Calculated properties

absorbed moisture (a single H2O, molecular or as two -OH groups) in amorphous indium-gallium-zinc oxide with a metal atom ratio of 2:1:3, Fermi level at the conduction band minimum, against water vapour by DFT-r2SCAN (remark: a learned potential made the glass; not checked against measurements, and a related check on crystals missed; without dispersion) → standard deviation over sites beside voids of the formation energy (charge 0, as two hydroxyls) 0.33 eV, standard deviation over sites beside voids of the formation energy (charge 0, as a whole molecule) 0.33 eV
interstitial H2 molecule in amorphous In-Ga-Zn oxide (In:Ga:Zn = 4:2:3), electron chemical potential at the CBM, H2 gas reservoir by DD-PBE0 (remark: a learned potential made the glass; not checked against measurements) → standard deviation σ of the defect formation energy over sites neighbouring voids for intact H2 in the 0 charge state 0.07 eV
single N2 molecule in an interstitial position in amorphous 1:5 In-Zn oxide, electron chemical potential at the CBM, N2 gas reservoir by HISS (remark: a learned potential made the glass; not checked against measurements; without dispersion) → σ(E_f) across void-adjacent sites for q = 0 0.49 eV
incorporated water (one molecule, as H2O or two hydroxyls) in low-density InGaZnO4 glass (ρ = 5.53 g·cm⁻³), Fermi level at the conduction band minimum, against water vapour by DD-PBE0 (remark: a learned potential made the glass; not checked against measurements, and a related check on crystals missed; without dispersion) → standard deviation over sites beside voids of the formation energy (charge 0, as two hydroxyls) 0.29 eV, standard deviation over sites beside voids of the formation energy (charge 0, as a whole molecule) 0.19 eV